Computed values

When tetragonal Ti2Co3Al (P4/mmm, tetragonal) ((001) plane strained biaxially by -2.25%, remaining dimensions unchanged) is calculated with PBEsol, the mean nearest-neighbor separation is 2.472 angstrom, the minimum first-shell distance around Al is 2.465 angstrom and the longest Al bond length in the first coordination shell is 2.465 angstrom.
We ran r2SCAN on rhombohedral Mg3HgS2Se2 (R3m, rhombohedral) and found that its enthalpy of formation is -1.19 eV per atom.
We ran N12 on orthorhombic Ti4Pt2Si3Ge (Amm2, orthorhombic) and found that its atomic volume is 14.6 Å³ per atom.
We ran r2SCAN on KHSO3 (P-1) (on the lattice of KHSeO3) and found that its mean nearest-neighbor separation is 1.548 angstrom and its mean S-site bond distance (CN = 3) is 1.552 angstrom.